Calculated properties

| formula | symmetry | case | functional | remark | result |
|---|---|---|---|---|---|
| Ru | No. 194 | self-supporting film (orientation (0001), thickness 0.85 nm), 4 monolayers, 300 K, transport along [11-20] | RPBE on rescaled r2SCAN geometries | not checked against measurements | ballistic conductance normalised to width 20.0 G₀/nm; Sharvin conductance per unit cross section GSh/A 1.80 ×10¹⁵ S/m²; specific ballistic conductance (G/A) divided by its bulk value 1.25; electrical conductivity normalized to the bulk value for the same constant relaxation time 0.977 |
| NiAl | No. 221 | self-supporting film (orientation (100), thickness 0.43 nm), 3 atomic layers thick, Al-terminated top and bottom, current in the [011] direction at 300 K | r2SCAN meta-GGA | not checked against measurements | ballistic conductance normalised to width 8.52 G₀/nm; Sharvin conductance per unit cross section GSh/A 1.54 ×10¹⁵ S/m²; specific ballistic conductance (G/A) divided by its bulk value 1.50; electrical conductivity normalized to the bulk value for the same constant relaxation time 1.54 |
| CoSi2 | Fm-3m | free-standing 1.84 nm thick (111) film, 18 atomic layers, both faces Si-terminated and cut 0.77 Å above the next Co layer, with 8.2 F atoms/nm² adsorbed in an ordered layer on the top face, 300 K, current along [1-21] | r2SCAN meta-GGA | not checked against measurements; partly reconstructed from the ideal cut | ballistic conductance normalised to width 16.9 G₀/nm; Sharvin conductance per unit cross section GSh/A 0.710 ×10¹⁵ S/m²; specific ballistic conductance (G/A) divided by its bulk value 0.874; electrical conductivity normalized to the bulk value for the same constant relaxation time 0.726; ballistic conductance relative to the clean film along the same crystal direction 0.873 |
| Ir | No. 225 | self-supporting film (orientation (100), thickness 2.31 nm), 12 monolayers, 300 K, transport along [001] | PBEsol + non-self-consistent spin-orbit coupling on rescaled r2SCAN geometries | not checked against measurements | ballistic conductance normalised to width 47.0 G₀/nm; Sharvin conductance per unit cross section GSh/A 1.58 ×10¹⁵ S/m²; specific ballistic conductance (G/A) divided by its bulk value 0.813; electrical conductivity normalized to the bulk value for the same constant relaxation time 0.621 |